First-principles data

Y2N (space group R-3m, No. 166) was studied in rVV10, where its ΔH_f equals -1.1 eV per atom.